Simulation summary

Br migration by the interstitial mechanism in VSi2 (P6222) (at rest Br takes a site of Si and pushes that atom out, at the highest saddle for diffusion within the (001) plane, Br next to 3 V and 2 Si, host Si displaced off the lattice sites) was studied in r²SCAN, where its QTAIM atomic charge q(Br) equals -0.99 e and its bromine atomic volume V from Bader partitioning equals 16.6 Å³.

Within r2SCAN on r2SCAN+rVV10 geometries, a Br atom (bonded to 2 Ti of the surface) of adsorbed atomic Br on clean C54 TiSi2(001) surface (at a coverage of 0.64/nm²) (remark: the thin slab distorts; the surface is metastable, as it has a lower form; includes a rearrangement of the slab; a bond of the surface opens) is found to have a Bader atomic charge q(Br) in the electronic ground state of -0.65 e, a QTAIM charge of Br in the presence of the core hole, including the hole's charge of -0.05 e and an adsorbate's uptake of Bader electrons in response to core ionisation (overstates the charge transfer) of 0.40.

A Br atom (in BrGa; bonded to Ga) of reacted GaBr3 (split into BrGa (on Cu) and 2 × Br (on Cu)) on pristine copper (111) substrate (at a coverage of 1.14/nm²) was studied in r2SCAN on r2SCAN+rVV10 geometries (remark: other products may be lower), where its Bader atomic charge q(Br) in the electronic ground state equals -0.47 e.